DFT results

Crystal & System & Functional & Remark & C_Q(⁷¹Ga) [MHz] & η (EFG) \\
\hline
low-density a-InGaZnO$_4$ model with ρ = 5.53 g·cm⁻³ & Ga atom (bonded to 5 O; to 4 O without the defect; 3.28 Å from the defect) at an O vacancy (charge +2; the missing O was bonded to 2 Ga and 1 Zn; nearest metals Ga at 1.8 Å, Zn at 2.0 Å, Ga at 2.1 Å, Ga at 3.3 Å and Ga at 3.7 Å) & DFT-r2SCAN & such values missed their lab check; a learned potential made the glass & -16.7 & 0.40 \\